According to HSE06, KCsSiF2Br2Cl2 (space group F222, #22) has a mixing enthalpy with respect to Fmmm Cs2SiF2Br2Cl2 and Fmmm K2SiF2Br2Cl2 of 10.41 meV/atom.